Q: What does rev-vdW-DF2 give for tetragonal Th2AsP2 (space group P4/nmm) (species: P, start: crystal) (remark: the crystal is unstable)?
A: The mean energy to give off all its P as a solid is 1.89 eV per P atom.